Calculated properties

Pt in Fm-3m, bound vacancy–carbon pair, C coordinated by 5 Pt, vacancy formation energy included, C from CH4 releasing H2 by PBEsol on rescaled r²SCAN geometries (remark: not checked against measurements; run without spin, though r2SCAN would give the crystal moments) → solution energy (without zero-point energy) 3.63 eV, solution energy (with zero-point energy from r2SCAN) 3.08 eV
TiSi2 in Fddd, F_{i}, preferred site, F chemical potential from F2(g) by RPBE on rescaled r²SCAN geometries (remark: not checked against measurements) → solution energy (without zero-point energy) 0.35 eV, solution energy (with zero-point energy from r2SCAN) 0.37 eV
Ti2CN in I41/amd, Al_{N}, chemically ordered alloy by r²SCAN (remark: not checked against measurements) → solution energy (against bulk Al and N2) 8.23 eV
hydrogenated a-SiCN containing 39 atom % H (Si36N22C28H54 supercell), one Kr atom, lowest-energy site in one cell, centered 2.71 Å from the nearest atom of the pristine glass, shortest contact Kr–H 2.75 Å by r²SCAN on r²SCAN+rVV10 geometries (remark: not checked against measurements; the glass is a bond-switching model) → solution energy (from the free gas, negative if bound) -0.01 eV
carbon-doped oxide (SiCOH) with one CH3 per Si (amorphous Si22C22O33H66 model), one HF molecule, at one cell's lowest site, centred 2.32 Å from the nearest atom of the undisturbed glass, closest contacts H to O 1.62 Å and F to H 2.47 Å by PBE0-D3(BJ) on r²SCAN+rVV10 geometries (remark: not checked against measurements; the glass is a bond-switching model) → solution energy (from the free gas, negative if bound) -0.49 eV
Al2Au in Fm-3m, C_{i}, lowest-energy site, C coordinated by 4 Al and 1 Au, C referenced to diamond by r²SCAN (remark: not checked against measurements) → solution energy (without zero-point energy) 3.17 eV
amorphous hydrogenated silicon carbide (a-SiC:H) containing 42 at.% hydrogen (Si40C44H60 model), one Kr atom, lowest-energy site in one cell, centered 2.27 Å from the nearest atom of the pristine glass, shortest contact Kr–H 2.40 Å by rev-vdW-DF2 on r²SCAN+rVV10 geometries (remark: not checked against measurements; the glass is a bond-switching model) → solution energy (from the free gas, negative if bound) 0.28 eV
Ti2N in P42/mnm, Mo_{i} by RPBE on r²SCAN geometries (remark: not checked against measurements; a lower, disordered structure isn't counted) → solution energy (against bulk Mo) 5.85 eV
organosilicate glass (SiCOH) with CH3/Si = 1/3 (Si30C10O55H30 model), one N2 molecule, lowest-energy site in one cell, centered 2.81 Å from the nearest atom of the pristine glass, shortest contact N–H 2.88 Å by r²SCAN on r²SCAN+rVV10 geometries (remark: not checked against measurements; the glass is a bond-switching model) → solution energy (from the free gas, negative if bound) -0.05 eV
interstitial Ru in organosilicate glass (SiCOH) with a CH3/Si ratio of 2/3, charge q = +2, EF − E_VBM = Eg/2, mean of the per-cell minimum-energy sites by PBEsol on r²SCAN geometries (remark: not checked against measurements; the glass is a bond-switching model) → solution energy (against bulk Ru) 8.01 eV, solution energy (against a free Ru atom) 0.25 eV
Ta2O5 in non-crystalline form, one Ar atom, lowest-energy site in one cell, centered 2.59 Å from the nearest atom of the pristine glass, shortest contact Ar–O 2.76 Å by PBE0-D3(BJ) on r²SCAN+rVV10 geometries (remark: not checked against measurements; a learned potential made the glass) → solution energy (from the free gas, negative if bound) 0.31 eV
an extra Zr atom in amorphous W2N, relaxed from the largest voids, mean over sites by r²SCAN (remark: not checked against measurements; a learned potential made the glass) → solution energy (against bulk Zr) -1.74 eV
a-SiO2 with a low mass density, one CH4 molecule, lowest-energy site in one cell, centered 3.5 Å from the nearest atom of the pristine glass, shortest contact H–O 2.76 Å by PBE0-D3(BJ) on r²SCAN+rVV10 geometries (remark: not checked against measurements; the glass is a bond-switching model) → solution energy (from the free gas, negative if bound) -0.32 eV
an extra Bi atom in amorphous Al2O3, charge 0, mean over cells' lowest sites by r²SCAN+rVV10 on r²SCAN geometries (remark: not checked against measurements; a learned potential made the glass) → solution energy (against bulk Bi) 3.33 eV, solution energy (against a free Bi atom) 0.78 eV
an extra K atom in amorphous sp²-bonded BN, charge +1, Fermi level at mid-gap, mean over cells' lowest sites by r²SCAN+rVV10 on r²SCAN geometries (remark: not checked against measurements; the glass is a bond-switching model; the guest binds to a flaw of the glass in some cells; the glass settled further in some cells) → solution energy (against bulk K) -2.26 eV, solution energy (against a free K atom) -3.18 eV
a-Si:H with 10 at.% H (H12Si108 model), one HF molecule, lowest-energy site in one cell, centered 2.89 Å from the nearest atom of the pristine glass, shortest contact H–Si 2.28 Å by rev-vdW-DF2 on r²SCAN+rVV10 geometries (remark: not checked against measurements; a learned potential made the glass; for the intact gas, which may also react with the glass) → solution energy (from the free gas, negative if bound) -0.20 eV
Ti5Si3 in P63/mcm, bound O–vacancy pair, with the vacancy on the Ti site,, the lowest of the inequivalent Ti sites, O next to 5 Ti, including the vacancy's formation, O taken from H2O with release of H2, removed Ti referred to the pure element by RPBE on rescaled r²SCAN geometries (remark: not checked against measurements; a site further from the vacancy may bind it more) → solution energy (without zero-point energy) 0.71 eV, solution energy (with zero-point energy from r2SCAN) 0.49 eV
C96H54 model of a-C:H at 36 at% H, one H2O molecule, most stable site in a single supercell, center 2.35 Å from the nearest unperturbed host atom, shortest guest–host distance d(H–H) = 1.95 Å by PBE0-D3(BJ) on r²SCAN+rVV10 geometries (remark: not checked against measurements; the glass is a bond-switching model; for the intact gas, which may also react with the glass) → solution energy (from the free gas, negative if bound) -0.37 eV
excess Ge atom in non-crystalline Si3N4, in the 0 charge state, mean over the most stable site of each cell by HSE06 on r²SCAN geometries (remark: not checked against measurements; a learned potential made the glass; the guest binds to a flaw of the glass in some cells) → solution energy (against a free Ge atom) -1.75 eV
TaSi2 in P6222, bound F–vacancy pair, with the vacancy on the Si site,, F with 1 Si and 1 Ta neighbors, including Si vacancy formation, chemical potentials from gaseous F2 for F and the pure element for Si by PBEsol on rescaled r²SCAN geometries (remark: not checked against measurements) → solution energy (without zero-point energy) 0.59 eV, solution energy (with zero-point energy from r2SCAN) 0.61 eV
excess Ag atom in non-crystalline Cu50Zr50, atom relaxed after insertion at the largest voids, unweighted mean over sites by PBEsol on r²SCAN geometries (remark: not checked against measurements; a learned potential made the glass) → solution energy (against bulk Ag) 0.49 eV
an extra Li atom in amorphous Si2N2O, charge 0, mean over cells' lowest sites by HSE06 on r²SCAN geometries (remark: not checked against measurements; a learned potential made the glass; the guest binds to a flaw of the glass in some cells; charge or spin leaves the guest in some cells) → solution energy (against a free Li atom) -2.35 eV
interstitial Y in organosilicate glass (SiCOH) with a CH3/Si ratio of 2/3, in the 0 charge state, mean over the most stable site of each cell by PBEsol on r²SCAN geometries (remark: not checked against measurements; the glass is a bond-switching model) → solution energy (against bulk Y) 1.13 eV, solution energy (against a free Y atom) -3.48 eV
porous OSG (SiCOH) with CH3/Si = 2/3 (Si27C18O45H54 cell), one CH4 molecule, at one cell's lowest site, centred 2.9 Å from the nearest atom of the undisturbed glass, closest contacts H to H 2.53 Å and H to H 2.56 Å by PBE0-D3(BJ) on r²SCAN+rVV10 geometries (remark: not checked against measurements; the glass is a bond-switching model) → solution energy (from the free gas, negative if bound) -0.29 eV
amorphous Al2SiO5, one triplet O2 molecule, at one cell's lowest site, centred 2.39 Å from the nearest atom of the undisturbed glass, closest contact O to O 2.55 Å by PBE0-D3(BJ) on r²SCAN+rVV10 geometries (remark: not checked against measurements; a learned potential made the glass; the search can miss sites where the gas takes an electron or reacts) → solution energy (from the free gas, negative if bound) 0.69 eV
excess Ge atom in non-crystalline Al2O3, in the 0 charge state, mean over the most stable site of each cell by DD-PBE0 on r²SCAN geometries (remark: not checked against measurements; a learned potential made the glass) → solution energy (against a free Ge atom) -0.75 eV
ZrO2 in non-crystalline form, one N2 molecule, lowest-energy site in one cell, centered 2.21 Å from the nearest atom of the pristine glass, shortest contact N–O 2.24 Å by rev-vdW-DF2 on r²SCAN+rVV10 geometries (remark: not checked against measurements; a learned potential made the glass; for the intact gas, which may also react with the glass) → solution energy (from the free gas, negative if bound) 1.17 eV
TaC in Fm-3m, Al_{C} by RPBE on r²SCAN geometries (remark: not checked against measurements) → solution energy (against bulk Al and diamond) 5.57 eV
VSi2 in P6222, interstitial H, most stable site, H taken from H2 gas by RPBE on rescaled r²SCAN geometries (remark: not checked against measurements) → solution energy (without zero-point energy) 1.01 eV, solution energy (with zero-point energy from r2SCAN) 1.10 eV
amorphous SiBCN with 8% H (modelled as Si28B24N54C8H10), one HF molecule, at one cell's lowest site, centred 1.91 Å from the nearest atom of the undisturbed glass, closest contact H to N 1.51 Å by r²SCAN+rVV10 (remark: not checked against measurements; the glass is a bond-switching model; for the intact gas, which may also react with the glass) → solution energy (from the free gas, negative if bound) -0.78 eV, zero-point correction to the solution energy 0.05 eV
an extra Sn atom in amorphous SiO2, charge +1, Fermi level at mid-gap, mean over cells' lowest sites by r²SCAN+rVV10 on r²SCAN geometries (remark: not checked against measurements; a learned potential made the glass) → solution energy (against bulk Sn) 1.93 eV, solution energy (against a free Sn atom) -1.45 eV
NiSi in Pnma, Sn_{Ni} by RPBE on r²SCAN geometries (remark: not checked against measurements) → solution energy (against bulk Sn and bulk Ni) 4.19 eV